Within r2SCAN+rVV10, marcasite-type CuSe₂(010)/cubic ZrO₂(110) is found to have a minimum interfacial distance of 2.96 angstrom and an interfacial dipole of -0.241 eV.
bcc Li(110)/hexagonal AlN(112̄0), coincidence cell 2 was studied in r2SCAN+rVV10, where its minimum interfacial distance equals 1.92 angstrom and its interfacial dipole equals -0.423 eV.
cubic Th₃P₄(100)/cubic Si(100) was studied in r2SCAN+rVV10, where its minimum interfacial distance equals 2.22 angstrom and its interfacial dipole equals -1.15 eV.
Within r2SCAN+rVV10, cubic TaIr₃(110)/orthorhombic Gd₃NbO₇(100), coincidence cell 2 is found to have a minimum interfacial distance of 1.86 angstrom and an interfacial dipole of 2.10 eV.
Within r2SCAN+rVV10, TiO₂(112) (I4₁/amd)/cubic Cu₃VS₄(100) is found to have a minimum interfacial distance of 1.87 angstrom.
bcc Ta(110)/monoclinic La₂Si₂O₇(011) was studied in r2SCAN+rVV10, where its minimum interfacial distance equals 2.06 angstrom and its interfacial dipole equals 4.14 eV.
bcc Ta(100)/tetragonal ThOTe(001) was studied in r2SCAN+rVV10, where its minimum interfacial distance equals 2.74 angstrom and its interfacial dipole equals -0.656 eV.
tetragonal MnGa(001)/mullite-type Bi₂Al₄O₉(001), coincidence cell 2 was studied in r2SCAN+rVV10, where its minimum interfacial distance equals 1.85 angstrom.
Within r2SCAN+rVV10, hexagonal NbN(101̄0)/hexagonal InN(112̄0) is found to have a minimum interfacial distance of 1.97 angstrom and an interfacial dipole of 0.954 eV.
B2 TiTc(100)/SiO₂(001) (I4̄2d) was studied in r2SCAN+rVV10, where its minimum interfacial distance equals 2.00 angstrom and its interfacial dipole equals -2.88 eV.
D03 LaMg₃(100)/SnSe(010) (Cmcm) was studied in r2SCAN+rVV10, where its minimum interfacial distance equals 2.79 angstrom and its interfacial dipole equals -0.643 eV.
Cmcm SrSn(111) on P-43m Cu3VSe4(110) was studied in r2SCAN+rVV10, where its minimum interfacial distance equals 2.52 angstrom and its interfacial dipole equals -0.308 eV.